First-principles data

[binary-encounter-Bethe (BEB) theory on G0W0 levels//ωB97X-D3(BJ)] gaseous C2F5CN, name: pentafluoropropionitrile (remark: this method missed its lab check): maximum total electron ionization cross section σ_max = 11.2 Å²
[HSE06 ΔSCF on r2SCAN+rVV10 geometries] a-Si₂N₂O carrying 1.7 NH₂, 3.4 OH and 3.4 NH groups per square nanometre, Br atom (no bond to the surface; accepting 3 H bonds from N, accepting an H bond from O) of reacted HBr (split into Br (with no bond to the surface) and H (on N)), surface coverage 0.85 nm⁻² (remark: not checked against measurements; one small patch, and a learned potential made the glass; the surface is metastable, as it has a lower form; other products may be lower): Br 3d5/2 binding energy minus that of Br bonded to H in gaseous HBr = -5.02 eV
[G0W0@ωB97X-D3(BJ)//ωB97X-D3(BJ)] gaseous PMe2Ph, name: dimethyl(phenyl)phosphine: BE of occupied level 7 (levels counted from the highest, degeneracies grouped) = 12.8 eV, BE of occupied level 8 (levels counted from the highest, degeneracies grouped) = 13.1 eV, BE of occupied level 9 (levels counted from the highest, degeneracies grouped) = 14.0 eV, BE of occupied level 10 (levels counted from the highest, degeneracies grouped) = 14.5 eV, BE of occupied level 11 (levels counted from the highest, degeneracies grouped) = 14.9 eV, BE of occupied level 12 (levels counted from the highest, degeneracies grouped) = 15.2 eV
[rev-vdW-DF2] clean Ru(0001), band of the C-H stretch of CH2 bonded to C and three Ru (the higher in wavenumber of 2 such; one mode per cell) at the reacting site after the step ZnEt* → Zn* + Et* (earlier: ZnEt2 dissociates at its bond to Et), 1.0 nm² supercell (remark: such values missed their lab check in r2SCAN+rVV10; the product may have lower forms): ν̃_harm = 2347 cm⁻¹
[r2SCAN] O vacancy with added 2 F near the interface of Al-doped HfO2/SiO2 on Si(001), 0.5 Å into the amorphous SiO2 from interface 2, the first interface of SiO2 with HfO2 (remark: one site in one model; not checked against measurements): reaction energy ΔE for passivation with a reservoir of F₂ molecules (Fermi level in the middle of the silicon band gap, negative when exothermic) = -8.79 eV, passivation reaction energy (negative if exothermic) from 2 HF, releasing H2 (Fermi level at mid-gap of Si) = -3.15 eV
[DD-PBE0 on HSE06 geometries] wurtzite aluminium nitride, Mg–vacancy complex (Mg_Al–Vac_Al), charge -1, spin 3/2, about Cs symmetry, nucleus: N with 3 Al at 1.84 Å, 3.23 Å from the atom with the most spin: a_iso(¹⁴N) = 9.24 MHz, ¹⁴N dipolar HFCC A_dip (A∥ = A_iso + 2A_dip) = 5.51 MHz, ¹⁴N nuclear quadrupole coupling constant = 2.04 MHz, local spin population from Voronoi analysis = 0.351 electrons
[DD-RSH-CAM] ordered Mg₀.₇₅Cd₀.₂₅Te (P4̄3m), O dopant on a Te site, ordered alloy (remark: a charge may not be stable): highest stable defect charge state = 1 e
[transition-state theory with Eckart tunneling on ωB97M-V//ωB97X-D3(BJ)] bimolecular gas-phase abstraction step Cl + Sn(CH₃)₄ → Sn(CH₂)(CH₃)₃ + HCl: high-pressure-limit log₁₀(reaction efficiency per collision) at 100 °C = -0.4, high-pressure-limit log₁₀(reaction efficiency per collision) at 200 °C = -0.7, high-pressure-limit log₁₀(reaction efficiency per collision) at 300 °C = -0.9, high-pressure-limit log₁₀(reaction efficiency per collision) at 400 °C = -1.0
[harmonic transition-state theory on RPBE//rev-vdW-DF2] the reaction MoO2Br* → MoOBr* + O* on Si-terminated Mo5Si3(110) (remark: the barrier may be far too high, as the top wasn't joined to the reactant; no saddle, as the path falls straight to the products): decadic logarithm of the forward rate coefficient in s⁻¹ at 200 °C = 11.9, decadic logarithm of the forward rate coefficient in s⁻¹ at 300 °C = 12.2, decadic logarithm of the forward rate coefficient in s⁻¹ at 400 °C = 12.4, log10 of the site-normalized backward rate constant in s⁻¹ at unit coverages, 300 °C = 9.0
[r2SCAN] bixbyite dysprosium sesquioxide, Ir dopant on a Dy site, site 8a, first coordination shell 6 × O, average site–O distance 2.28 Å (remark: this charge state isn't settled): d_min(Ir–O), q = +3 = 1.97 Å, Ir displacement from the ideal lattice site, charge state +3 = 0.00 Å, d_min(Ir–O), q = +1 = 2.07 Å, Ir displacement from the ideal lattice site, charge state +1 = 0.00 Å, d_min(Ir–O), q = -3 = 2.01 Å, Ir displacement from the ideal lattice site, charge state -3 = 1.30 Å
[DD-PBE0 on HSE06 geometries] monoclinic hafnium(IV) oxide, In–Cu complex (In_Hf–Cuᵢ), charge -1, spin 1/2, about C1 symmetry, nucleus: O with 4 Hf at 2.09 to 2.30 Å and 1 Cu at 2.27 Å, 2.27 Å from the atom with the most spin (remark: this charge is never the stable one): ¹⁷O A_iso = -47.6 MHz, uniaxial hyperfine constant b of the oxygen-17 nucleus (A∥ = a + 2b) = -9.84 MHz, e²qQ/h for ¹⁷O = 1.10 MHz, local spin population from Voronoi analysis = 0.072 electrons
[r2SCAN] nickel monosilicide (Pnma), added Cd atom, in a Ni site, the original Ni pushed off it: q_Bader(Cd) = 0.21 e, local magnetic moment on Cd = 0 μ_B, Ω_rel = 25.3 Å³, minimum Cd-Si distance = 2.49 Å, minimum Cd-Ni distance = 2.51 Å